According to rev-vdW-DF2//r2SCAN+rVV10, the etch step (*C)SiH3 + H(g) → *C• + SiH4(g) (H• breaking the last Si-C back bond, from the Si side; once the site has reacted with 2 H2) on 4H-SiC(0001), with one H on each top Si atom (0.98 nm² cell) (remark: r2SCAN+rVV10 missed its lab check on barriers; a lower path may exist; may include the relief of strain in an etched pit; on the hexagonally stacked one of this polytype's two terraces; semilocal DFT tends to lower or remove radicals' barriers) has a reverse activation barrier with respect to the adsorbed final state of 2.27 eV.
According to PBEsol on HSE06 geometries, the Ga_Mg-V_Mg complex in B1 magnesium oxide (charge +2, spin 3/2, about C2v symmetry, nucleus: Ga with 6 O at 1.97 to 2.10 Å, part of the defect, 3.58 Å from the atom with the most spin) (remark: the isotropic part lacks core polarization) has an A_iso(⁶⁹Ga) of -4.39 MHz and a dipolar hyperfine coupling T(⁶⁹Ga) (A∥ = A_iso + 2T) of 0.17 MHz.
At the BEEF-vdW on rescaled rev-vdW-DF2 geometries level, inward migration of phosphorus at the Al/Sc-terminated (111) surface of Al3Sc (1.1 P atoms/nm², from its most stable site on the surface to that up to 2.15 Å deep) (remark: not checked against measurements; the saddle leads to a state with a displaced host atom) shows a ZPE-uncorrected overall barrier of 1.79 eV.
According to LC-ωPBE-D3(BJ)/SMD//B3LYP-D4, F⁻-induced Si–N bond scission in the SiCN model cluster SiF3-NHSi(CH3)3 in water (3 further explicit waters, etchant at 1 mol/L, associative path) (remark: this method missed its lab check) has a relative Gibbs energy of intermediate 3 (adduct, 25 °C, separated reactants = 0) of -42.4 kJ mol⁻¹, a ΔG(isolated reactants → Si–N cleavage TS4) at 25 °C of -10.0 kJ mol⁻¹ and a ΔG of the product complex vs. separated reactants (25 °C) of -34.4 kJ mol⁻¹.
According to optB88-vdW on rev-vdW-DF2 geometries, an ordered monolayer of the alcohol C8H18O (R-OH → RO* + H*, R = octyl, H* on a surface anion) on clean rutile GeO2 (110) surface (2.8 molecules per nm², 1 per cell) (remark: not checked against measurements; sensitive to the slab's thickness) has a ΔE_rxn per molecule (vs uncoated surface + gas, negative if favourable) of -2.42 eV.
According to r2SCAN + T-matrix and Boltzmann transport, Li on In's site in bixbyite In2O3 in Ia-3 (C2-symmetric In site, charge +1, 1 unpaired electron, no free-carrier scattering) (remark: this method missed its lab check on dopants that give free carriers; the defect's scattering is probably a little low; leaves out scattering by the defect's spin or reorientation; rough, as it's largely extrapolated to long waves; rough, as an atom is too loosely held to be harmonic) has a lattice thermal conductivity at 300 K for a defect concentration of 1 × 10²¹ cm⁻³ of 4.82 W/(m·K).
At the harmonic transition-state theory on RPBE//rev-vdW-DF2 level, the reaction Co(Me-amd)2* → Co(CH3NC(CH2)NCH3)(Me-amd)* + H* on Si-terminated CoSi2(111) precovered with 6.1 I per nm² (1.49 nm² cell, Me-amd: N,N'-dimethylacetamidinate) (remark: an adsorbed state may be short-lived; the surface itself rearranges; the search may have missed a lower arrangement of the layer; may be too fast, as any rise to the separated fragments isn't counted; the reactant is unbound in this method, so this means little) shows a log10(k1/s⁻¹), forward step, T = 200 °C of -13.8, a log10(k1/s⁻¹), forward step, T = 300 °C of -9.4 and a log10(k1/s⁻¹), forward step, T = 400 °C of -6.3.
According to r2SCAN+rVV10, the band of the rock of NH2 bonded to Si (one mode per cell) at the reacting site after the step N-H* + N-HfCl3* → (N)2HfCl2* + HCl (earlier: HfCl4 binds at N-H and loses Cl as HCl) on β-Si3N4(0001) with 6.0 NH2/nm² and 6.0 NH/nm² (1.5 nm² cell) (remark: not checked against measurements; the product may have lower forms) has an IIR per cell (E ⊥ surface) of 0.1 km/mol.